{"compound": "TiPdSi", "space_group": "Pnma", "method": "r²SCAN", "small-sphere absorption in water over the 400–700 nm range [μm²/μm³]": 15, "small-sphere absorption in water over the 700–1350 nm range [μm²/μm³]": 3.6}
{"compound": "Ba3Al2Sn2", "space_group": "Immm", "method": "r²SCAN", "ρλ product along the least favorable axis [×10⁻¹⁶ Ω m²]": 412}
{"compound": "BaIn3Al", "space_group": "I4mm", "method": "r²SCAN", "Re εr at 633 nm wavelength": 0.56, "dielectric loss factor ε″ at 633 nm wavelength": 28}
{"compound": "Sc2MgAl5", "space_group": "Amm2", "method": "r²SCAN", "Re εr at 633 nm wavelength": -0.39, "dielectric loss factor ε″ at 633 nm wavelength": 29}
{"compound": "NbMn2Co3", "space_group": "Cmmm", "method": "r²SCAN", "Nb–Co nearest-neighbor distance [Å]": 2.51, "Mn–Co nearest-neighbor distance [Å]": 2.52}
{"compound": "TiNi2ZnAl4", "space_group": "I4/mmm", "method": "r²SCAN", "remark": "metallic, and in good metals electrons carry most of the heat", "B/G": 1.54, "P-wave velocity VP [km/s]": 6.94, "transverse sound velocity [km/s]": 4.09, "mean sound velocity vm [km/s]": 4.53, "Debye characteristic temperature [K]": 566, "κph,min [W/mK]": 1.5}
{"compound": "Ba2MnGaS5", "space_group": "Cmc21", "method": "r2SCAN+rVV10", "⟨V_Bader⟩(Ba) [Å³]": 25.5, "⟨V_Bader⟩(Mn) [Å³]": 10.9, "⟨V_Bader⟩(Ga) [Å³]": 12.8, "⟨V_Bader⟩(S) [Å³]": 28.9}
{"compound": "Au4InSn2Sb", "space_group": "I4/mmm", "method": "r²SCAN", "stiffness matrix element C11 [GPa]": 152, "stiffness matrix element C12 [GPa]": 50.3, "stiffness matrix element C13 [GPa]": 45.8, "stiffness matrix element C33 [GPa]": 161, "stiffness matrix element C44 [GPa]": 2.2, "stiffness matrix element C66 [GPa]": 2.2}
{"compound": "Sc2VAuN", "space_group": "P4/mmm", "method": "r²SCAN", "EFG tensor eigenvalue Vzz for Sc [×10²¹ V/m²]": -4.96, "quadrupole asymmetry parameter for scandium": 0.10, "Sc quadrupolar coupling constant CQ (absolute value) [MHz]": 26.4, "highest-frequency Sc NQR line [MHz]": 5.65, "EFG tensor eigenvalue Vzz for V [×10²¹ V/m²]": -9.79, "quadrupole asymmetry parameter for vanadium": 0.03}
{"compound": "Y4RhIn", "space_group": "F-43m", "method": "r²SCAN", "EFG tensor eigenvalue Vzz for Rh [×10²¹ V/m²]": 10.6, "quadrupole asymmetry parameter for rhodium": 0.00, "EFG tensor eigenvalue Vzz for In [×10²¹ V/m²]": 11.0, "quadrupole asymmetry parameter for indium": 0.00, "In quadrupolar coupling constant CQ (absolute value) [MHz]": 205, "highest-frequency In NQR line [MHz]": 34.2}
{"compound": "UO2(SeO3)", "space_group": "P21/m", "method": "r2SCAN+rVV10", "stiffness matrix element C44 [GPa]": 27.3, "stiffness matrix element C55 [GPa]": 6.6, "stiffness matrix element C66 [GPa]": 55.1, "stiffness matrix element C15 [GPa]": -1.0, "stiffness matrix element C25 [GPa]": 8.1, "stiffness matrix element C35 [GPa]": 8.3}
{"compound": "Mg2RhAu", "space_group": "Fm-3m", "method": "r²SCAN", "plasma energy [eV]": 6.52, "RMS Fermi velocity [×10⁵ m/s]": 6.88, "resistivity–mean free path product (ρλ) [×10⁻¹⁶ Ω m²]": 8.92}
{"compound": "CaAl2Te4", "space_group": "P4/nbm", "method": "HSE06", "theoretical direct gap Eg^dir [eV]": 2.04, "theoretical Eg^SOC [eV]": 1.83, "theoretical direct gap Eg,dir with spin-orbit coupling included [eV]": 1.83}
{"compound": "V3CS3", "space_group": "P21/m", "method": "r²SCAN", "ρλ product along the least favorable axis [×10⁻¹⁶ Ω m²]": 428}
{"compound": "Ra3OsO7", "space_group": "P4/mbm", "method": "r²SCAN", "electron density-of-states effective mass [m_e]": 1.7, "electron effective density of states (Nc) at 300 K [cm⁻³]": 5.5e+19, "CB1–CB2 separation [eV]": 0.07, "mh* [m_e]": 1.4, "m*_DOS,h [m_e]": 5.2, "effective DOS Nv (T = 300 K) [cm⁻³]": 3e+20}
{"compound": "PtCuAgIn", "space_group": "F-43m", "method": "r²SCAN", "theoretical energy band gap [eV]": 0.00}